Computed values

crystal  space group  functional  ΔE relative to the Pna21 configuration [meV/atom]
BeZnTe$_2$  Cm  DFT-r2SCAN  23.21